interstitial H in amorphous In2O3 (in cells of 150 atoms), averaged across sites; DD-PBE0 + transition-state theory with r²SCAN prefactors (remark: a learned potential made the glass; not checked against measurements); log10 of the lowest-barrier hop's rate per second (charge +1, the proton moves to another O, at 100 °C): 3.8; log10 of the lowest-barrier hop's rate per second (charge +1, the proton moves to another O, at 250 °C): 6.4; log10 of the lowest-barrier hop's rate per second (charge +1, the proton moves to another O, at 400 °C): 7.9
oxygen vacancy in amorphous In–Ga–Zn–O (In:Ga:Zn = 2:3:1), averaged across sites; r²SCAN + transition-state theory (remark: a learned potential made the glass; not checked against measurements); log10 of the lowest-barrier hop's rate per second (charge +2, the vacancy moves, at 100 °C): 3.8
H_O in a-InWO (In:W = 14:1), averaged across sites; HISS + transition-state theory with r²SCAN prefactors (remark: a learned potential made the glass; not checked against measurements; only 6 of 12 sites gave a value; in r2SCAN it would probably ionise first at most sites); log10 of the lowest-barrier hop's rate per second (charge +1, from H on metal to a hydroxyl, at 100 °C): -6.8; log10 of the lowest-barrier hop's rate per second (charge +1, from H on metal to a hydroxyl, at 250 °C): -1.1; log10 of the lowest-barrier hop's rate per second (charge +1, from H on metal to a hydroxyl, at 400 °C): 2.1
an interstitial O2 molecule in amorphous In-Ga oxide (In:Ga = 1:1), mean over sites beside voids; DD-PBE0 + transition-state theory with r²SCAN prefactors (remark: a learned potential made the glass; not checked against measurements; only 4 of 8 sites gave a value; it may sooner change its charge at most sites; a lower hop is often missed; one hop doesn't show how mobile it is); log10 of the lowest-barrier hop's rate per second (charge 0, O2 moves to another place, at 100 °C): -23.3; log10 of the lowest-barrier hop's rate per second (charge 0, O2 moves to another place, at 250 °C): -13.1; log10 of the lowest-barrier hop's rate per second (charge 0, O2 moves to another place, at 400 °C): -7.5
substitutional F on the O site in amorphous Ga-Zn-O (Ga:Zn = 1:2), averaged across sites; HSE06 (relaxed in HSE06) + transition-state theory with r²SCAN prefactors (remark: a learned potential made the glass; not checked against measurements; a lower hop is often missed; one hop doesn't show how mobile it is); log10 of the lowest-barrier hop's rate per second (charge +1, F moves to another place, at 100 °C): -10.1; log10 of the lowest-barrier hop's rate per second (charge +1, F moves to another place, at 250 °C): -3.4; log10 of the lowest-barrier hop's rate per second (charge +1, F moves to another place, at 400 °C): 0.3
H_i in a-In-Si-Zn-O (In:Si:Zn = 3:1:2), averaged across sites; HSE06 (relaxed in HSE06) + transition-state theory with r²SCAN prefactors (remark: a learned potential made the glass; not checked against measurements; in r2SCAN it would probably ionise first at some sites; a larger cell would probably lower r2SCAN's barrier at some sites); log10 of the lowest-barrier hop's rate per second (charge -1, from H on metal to a hydroxyl, at 100 °C): 0.4; log10 of the lowest-barrier hop's rate per second (charge -1, from H on metal to a hydroxyl, at 250 °C): 4.1; log10 of the lowest-barrier hop's rate per second (charge -1, from H on metal to a hydroxyl, at 400 °C): 6.1
molecular N2 at an interstitial site in a-InGaZnO4 generated with a cooling rate of 3 K/ps, mean over sites beside voids; HSE06 (relaxed in HSE06) + transition-state theory with r²SCAN prefactors (remark: a learned potential made the glass; not checked against measurements; a lower hop is often missed; one hop doesn't show how mobile it is); log10 of the lowest-barrier hop's rate per second (charge 0, N2 moves to another place, at 100 °C): -10.2; log10 of the lowest-barrier hop's rate per second (charge 0, N2 moves to another place, at 250 °C): -3.6; log10 of the lowest-barrier hop's rate per second (charge 0, N2 moves to another place, at 400 °C): 0.1
interstitial O in amorphous In-Ga-Zn oxide (In:Ga:Zn = 4:1:1), mean over sites; DD-PBE0 + transition-state theory with r²SCAN prefactors (remark: a learned potential made the glass; not checked against measurements; it may sooner change its charge at most sites; a lower hop is often missed); log10 of the lowest-barrier hop's rate per second (charge 0, the O-O bond passes to another pair of O, at 100 °C): -5.9; log10 of the lowest-barrier hop's rate per second (charge 0, the O-O bond passes to another pair of O, at 250 °C): -0.5; log10 of the lowest-barrier hop's rate per second (charge 0, the O-O bond passes to another pair of O, at 400 °C): 2.6
interstitial H in amorphous In-Sn oxide (In:Sn = 5:1), mean over sites; HSE06 + transition-state theory with r²SCAN prefactors (remark: a learned potential made the glass; not checked against measurements; in r2SCAN it would probably ionise first at most sites; a larger cell would probably lower r2SCAN's barrier at some sites); log10 of the lowest-barrier hop's rate per second (charge -1, H moves among the metals, at 100 °C): 2.3; log10 of the lowest-barrier hop's rate per second (charge -1, H moves among the metals, at 250 °C): 5.6; log10 of the lowest-barrier hop's rate per second (charge -1, H moves among the metals, at 400 °C): 7.4
an O vacancy in amorphous In-Ga oxide (In:Ga = 1:5), mean over sites; HSE06 + transition-state theory with r²SCAN prefactors (remark: a learned potential made the glass; not checked against measurements; leaves out hops that are too fast for the theory, which lowers the mean); log10 of the lowest-barrier hop's rate per second (charge +2, the vacancy moves, at 100 °C): 2.3; log10 of the lowest-barrier hop's rate per second (charge +2, the vacancy moves, at 250 °C): 5.3; log10 of the lowest-barrier hop's rate per second (charge +2, the vacancy moves, at 400 °C): 7.0
H_i in a-In-Sn-Zn-O (In:Sn:Zn = 3:1:2), averaged across sites; HISS + transition-state theory with r²SCAN prefactors (remark: a learned potential made the glass; not checked against measurements; only 5 of 18 sites gave a value; in r2SCAN it would probably ionise first at some sites; a larger cell would probably lower r2SCAN's barrier at most sites); log10 of the lowest-barrier hop's rate per second (charge -1, from H on metal to a hydroxyl, at 100 °C): 2.2; log10 of the lowest-barrier hop's rate per second (charge -1, from H on metal to a hydroxyl, at 250 °C): 5.3; log10 of the lowest-barrier hop's rate per second (charge -1, from H on metal to a hydroxyl, at 400 °C): 7.1
O_i in a-In-Ga-Zn-O (In:Ga:Zn = 3:1:2), averaged across sites; HSE06 (relaxed in HSE06) + transition-state theory with r²SCAN prefactors (remark: a learned potential made the glass; not checked against measurements; it may sooner change its charge at most sites; a lower hop is often missed); log10 of the lowest-barrier hop's rate per second (charge 0, the O-O bond passes to another pair of O, at 100 °C): -5.4; log10 of the lowest-barrier hop's rate per second (charge 0, the O-O bond passes to another pair of O, at 250 °C): -0.1; log10 of the lowest-barrier hop's rate per second (charge 0, the O-O bond passes to another pair of O, at 400 °C): 2.8